Calculated properties

Within MACE-MPA-0 (machine-learned potential), CoAuGe₂ (space group Pmn2₁) (remark: without LO-TO splitting) is found to have a maximum zone-center phonon frequency (no LO-TO splitting) of 228 cm-1.
Within PBE, RuNiSi₄ (space group P4/mmm) (remark: without LO-TO splitting) is found to have a maximum zone-center phonon frequency (no LO-TO splitting) of 377 cm-1.
ordered AlP₀.₅As₀.₅ (space group R3m) was studied in PBEsol (remark: without LO-TO splitting), where its maximum zone-center phonon frequency (no LO-TO splitting) equals 417 cm-1.
Within PET-OMat-S (machine-learned potential), SnSi₂Ge₃ (space group I4̄m2) (remark: without LO-TO splitting) is found to have a maximum zone-center phonon frequency (no LO-TO splitting) of 370 cm-1.
Within PBEsol, Sn₂GeSeTe₂ (space group P3m1) (remark: without LO-TO splitting) is found to have a maximum zone-center phonon frequency (no LO-TO splitting) of 157 cm-1.
ordered AlP₀.₆As₀.₄ (space group R3m) was studied in MACE-MPA-0 (machine-learned potential) (remark: without LO-TO splitting), where its maximum zone-center phonon frequency (no LO-TO splitting) equals 435 cm-1.
Within PBE, GaAl3AsSb3 (space group R3m) (remark: without LO-TO splitting) is found to have a maximum zone-center phonon frequency (no LO-TO splitting) of 341 cm-1.
half-Heusler TiNiSi was studied in MACE-MPA-0+D3(BJ) (machine-learned potential) (remark: without LO-TO splitting), where its maximum zone-center phonon frequency (no LO-TO splitting) equals 336 cm-1.
In3Sn2 (space group C2/m) was studied in PBE (remark: without LO-TO splitting), where its maximum zone-center phonon frequency (no LO-TO splitting) equals 98 cm-1.
A 2D sheet of BP (space group P6₃/mmc) (3 ML) was studied in rev-vdW-DF2 (remark: without LO-TO splitting), where its maximum zone-center phonon frequency (no LO-TO splitting) equals 959 cm-1.
YSc₄N₅ (space group I4/mmm) was studied in PET-OMAD-S (machine-learned potential) (remark: without LO-TO splitting), where its maximum zone-center phonon frequency (no LO-TO splitting) equals 648 cm-1.
Nb₂Cr₂CN (space group P4mm) was studied in SevenNet-0 (machine-learned potential) (remark: without LO-TO splitting), where its maximum zone-center phonon frequency (no LO-TO splitting) equals 588 cm-1.
Within PBEsol, AuIn₂Sb₂ (space group P2/c) (remark: without LO-TO splitting) is found to have a maximum zone-center phonon frequency (no LO-TO splitting) of 148 cm-1.
Within Stillinger-Weber (force field), ordered Hg₀.₅Zn₀.₅Se (space group P6₃mc) (remark: without LO-TO splitting) is found to have a maximum zone-center phonon frequency (no LO-TO splitting) of 317 cm-1.
GeSb₂S₂Te₂ (space group R3m) was studied in LDA (remark: without LO-TO splitting), where its maximum zone-center phonon frequency (no LO-TO splitting) equals 244 cm-1.
Within PET-OMAD-S (machine-learned potential), CdSnPAs (space group R3m) (remark: without LO-TO splitting) is found to have a maximum zone-center phonon frequency (no LO-TO splitting) of 284 cm-1.
ScInN2 (space group R-3m) was studied in PET-OMat-S (machine-learned potential) (remark: without LO-TO splitting), where its maximum zone-center phonon frequency (no LO-TO splitting) equals 545 cm-1.
Within PBE, MnCoAlSi (space group F4̄3m) (remark: without LO-TO splitting) is found to have a maximum zone-center phonon frequency (no LO-TO splitting) of 369 cm-1.
Within SevenNet-l3i5 (machine-learned potential), CdSnO₃ (space group C2/m) (remark: without LO-TO splitting) is found to have a maximum zone-center phonon frequency (no LO-TO splitting) of 618 cm-1.
Within PET-OMat-S (machine-learned potential), InGaAl2Sb4 (space group Cm) (remark: without LO-TO splitting) is found to have a maximum zone-center phonon frequency (no LO-TO splitting) of 300 cm-1.
TaW2C3 (space group P-6m2) was studied in PBEsol (remark: without LO-TO splitting), where its maximum zone-center phonon frequency (no LO-TO splitting) equals 724 cm-1.
Within PET-OMat-S (machine-learned potential), CoAg (space group P6̄m2) (remark: without LO-TO splitting) is found to have a maximum zone-center phonon frequency (no LO-TO splitting) of 212 cm-1.
Within PET-OMat-S (machine-learned potential), RhCo (space group P6̄m2) (remark: without LO-TO splitting) is found to have a maximum zone-center phonon frequency (no LO-TO splitting) of 256 cm-1.
HfSiC₂ (space group P3m1) was studied in PBEsol (remark: without LO-TO splitting), where its maximum zone-center phonon frequency (no LO-TO splitting) equals 819 cm-1.